Calculated properties

SiH2I2/IrSi(011) (b < a < c setting, Si-terminated) with 8.3 I/nm² preadsorbed, simulation cell of 1.57 nm² in the surface plane; optB88-vdW//rev-vdW-DF2 (remark: the same calculation in rev-vdW-DF2 missed its lab check on clean surfaces); adsorption energy (negative values indicate binding): -0.69 eV
slab model of the orthorhombic Pca21 ZrO2 (001) surface (free-standing, 6 cation layers), polar axis [001], 1×2 slab with 2 OH⁻ added to the positively poled face and 2 H⁺ to the negatively poled face, 1 Zr replaced by Zn and 1 O removed per 53 Å² cell, Zn in the outermost cation layer of the negatively poled face; one-shot HSE06 on r2SCAN+rVV10 orbitals and geometries (remark: the same calculation in r2SCAN+rVV10 missed its lab check; the doped film is only metastable with the dopants in the middle; includes a rearrangement of a face with the dopants in the middle); E_seg relative to the middle of the film (negative means favorable): -0.720 eV per Zn
amorphous HfO2 with a surface OH density of 6.7 nm⁻², band of the bend of OH bonded to two Hf (the highest in wavenumber of 4 such; one mode per cell) at the reacting site after the step O-H* + HfCl4 → O-HfCl3* + HCl, lateral cell size 1.2 nm²; rev-vdW-DF2 (remark: not checked against measurements; one small patch, and a learned potential made the glass; the product may have lower forms); out-of-plane IR intensity per cell: 49 km/mol
5-atom bismuth cluster on the bare (0001) face of β-Si3N4, unreacted adsorbed state; PBEsol (remark: the same calculation in r2SCAN+rVV10 missed its lab check; the surface is metastable, as it has a lower form); ΔE(upright or heaped − flat-lying): 0.50 eV